| compound | space group | method | density [g cm⁻³] | mean nearest-neighbour (NN) spacing [Å] | lattice parameter a [Å] | lattice parameter c [Å] | mean interatomic distance between tantalum and its 4 nearest neighbouring atoms [Å] |
|---|---|---|---|---|---|---|---|
| Ta₃GeO₈ | I4̄2m | DFT-PBE | 8.861 | 1.978 | 5.057 | 10.90 | 1.962 |